Simulation summary

| compound | symmetry | system | method | result |
|---|---|---|---|---|
| Al2SbBr | Cm | same cell size and shape as Ga2SbBr | HSE06@PBE | theoretical energy band gap 0.67 eV |
| B2NP | P-6m2 | - | rev-vdW-DF2 | arithmetic mean of the Voigt and Reuss shear moduli 45.45 GPa; aggregate Young's modulus Y (VRH) 117.2 GPa; C11 440.1 GPa; C12 228.8 GPa; C13 3.16 GPa |
| VMnNi6 | Pmm2 | +3% shear strain between [010] and [100] | DFT-PBEsol | average distance from each atom to its closest neighbor 2.435 Å; shortest Ni–neighbor distance in the first coordination shell 2.429 Å; longest center-to-vertex distance in the Ni coordination polyhedron 2.514 Å |
| Ga3PAsSb | P3m1 | - | DFT-r2SCAN | mean atomic volume 23.8 A^3/atom |
| AgCoHf2F11 | C2/m | - | PBE+U | largest atomic spin magnetic moment 2.820 μ_B |
| ordered Ga0.5Al0.5N | Pm | - | DFT-PBEsol | CBM effective mass 0.29 mₑ |
| In2NAs | P3m1 | - | DFT-PBEsol | D(E) averaged from about 0.2 eV below to about 0.2 eV above E_F 0.194 states/eV per atom |
| TiVO4 | Pc | +1.5% (010) biaxial strain | DFT-PBEsol | D(E) averaged from about 0.4 eV below to about 0.4 eV above E_F 0.360 states/eV per atom; largest atomic spin magnetic moment 0.941 μ_B; ΔE vs. the undeformed cell 3.261 meV/atom; direction-averaged in-plane stress σ_ip (positive for tension) 3.933 GPa |
| CoNiSi | F-43m | - | DFT-PBEsol | unit cell dimension a 5.290 Å; calculated density 6.538 g/cm³; average distance from each atom to its closest neighbor 2.291 Å |
| Ag2Cd | I4/mmm | +0.75% (001) biaxial strain | vdW-DF-cx | mean atomic volume 18.0 A^3/atom |
| CaBi2V2O9 | Aea2 | - | DFT-r2SCAN | largest atomic spin magnetic moment 0.000 μ_B |
| KSrCl3 | P4/mbm | - | PET-OMAD-S (machine-learned potential) | formation energy from the elements -2.28 eV per atom |